Calculated properties

Calculations on BaSr2AlO4F (space group I4/mcm) (temperature: 600, carriers: electrons, doping: 19) with r2SCAN yield a thermoelectric power factor (PF) anisotropy ratio, best/worst axis, with electron doping optimised for the best axis (AMSET, T = 600 K) of 1.6, a maximum figure of merit zT under electron doping at 600 K using an assumed lattice thermal conductivity of 0.17, a deformation potential constant E_1 for electrons of 1.2 eV, a high-frequency dielectric constant ε_∞ used in the AMSET calculation of 3.3, an ε_static as supplied to AMSET of 13.3 and an effective polar-mode energy E_po of 51 meV. Calculations on MgBeSi2P4 (space group I-4) (temperature: 600, carriers: electrons, doping: 19) with r2SCAN yield a thermoelectric power factor (PF) anisotropy ratio, best/worst axis, with electron doping optimised for the best axis (AMSET, T = 600 K) of 1.2, a maximum figure of merit zT under electron doping at 600 K using an assumed lattice thermal conductivity of 0.63, a deformation potential constant E_1 for electrons of 3.4 eV, a high-frequency dielectric constant ε_∞ used in the AMSET calculation of 8.3, an ε_static as supplied to AMSET of 10.2 and an effective polar-mode energy E_po of 61 meV. Calculations on Tl2HfTe3 (space group P2_1/m) (temperature: 600, carriers: electrons, doping: 19) with r2SCAN yield a thermoelectric power factor (PF) anisotropy ratio, best/worst axis, with electron doping optimised for the best axis (AMSET, T = 600 K) of 501.7, a maximum figure of merit zT under electron doping at 600 K using an assumed lattice thermal conductivity of 0.25, a deformation potential constant E_1 for electrons of 1.1 eV and a high-frequency dielectric constant ε_∞ used in the AMSET calculation of 13.0. With r2SCAN, we obtain for sulvanite-type Cu3VTe4 (temperature: 600, carriers: electrons, doping: 19) a thermoelectric power factor (PF) anisotropy ratio, best/worst axis, with electron doping optimised for the best axis (AMSET, T = 600 K) of 1.0, a maximum figure of merit zT under electron doping at 600 K using an assumed lattice thermal conductivity of 1.42, a deformation potential constant E_1 for electrons of 1.2 eV and a high-frequency dielectric constant ε_∞ used in the AMSET calculation of 10.6. With r2SCAN, we obtain for AlSe (space group P6_3/mmc) (temperature: 600, carriers: electrons, doping: 19) a thermoelectric power factor (PF) anisotropy ratio, best/worst axis, with electron doping optimised for the best axis (AMSET, T = 600 K) of 1.2, a maximum figure of merit zT under electron doping at 600 K using an assumed lattice thermal conductivity of 0.86, a deformation potential constant E_1 for electrons of 2.9 eV and a high-frequency dielectric constant ε_∞ used in the AMSET calculation of 5.9. With r2SCAN, we obtain for ScSI (space group Pmmn) (temperature: 600, carriers: electrons, doping: 19) a thermoelectric power factor (PF) anisotropy ratio, best/worst axis, with electron doping optimised for the best axis (AMSET, T = 600 K) of 96.4, a maximum figure of merit zT under electron doping at 600 K using an assumed lattice thermal conductivity of 0.57, a deformation potential constant E_1 for electrons of 1.3 eV and a high-frequency dielectric constant ε_∞ used in the AMSET calculation of 5.7.